Computed values

orthorhombic Si2CGe (Pmm2, orthorhombic), Va_Si (q = 0) defect (next to 2 C), 32-atom cell / DFT-PBEsol / DOS within ~0.4 eV of EF 0.203 states/eV per atom